Computed values

the reaction CCHCHCC* → CCHCHC* + C* on Ru(10-11) by optB88-vdW//rev-vdW-DF2 (remark: the same calculation in rev-vdW-DF2 missed its lab check) -> ETS − EIS, with the adsorbed reactant as initial state 0.93 eV